Simulation summary

* Zr3TiO8 in I-42m: r2SCAN meta-GGA alloy formation enthalpy from the P42/nmc parent compounds ZrO2 and TiO2 -28.59 meV atom⁻¹
* TaWGeSi3 (010) in Amm2, 4.6 Å thick film: DFT (PBEsol) electron work function 4.5 eV